Simulation summary

Crystal	Space group	System	Method	Ionisation energy [eV]
PbSn2Se2Te	P3m1	(11-20) surface, 6.5 Å film	r2SCAN	4.59
RbAu2PSe4(001) surface	I222	13.1 Å thick film	PBEsol	5.09
CaO	P63/mmc	(11-20) surface, 9.9 Å film	HSE06	4.74
magnesium selenate (MgSeO4)	I-4	(100) facet, 5.4 Å thick film	PBEsol	8.25